LAK on r2SCAN geometries predicts that an O atom (bonded to 1 In and 2 Zn at 1.87 to 2.05 Å) in low-density amorphous InGaZnO₄ (4.75 g/cm³) (no defects, quench #2) (remark: such values missed their lab check; a learned potential made the glass) has a ¹⁷O C_Q of 5.73 MHz.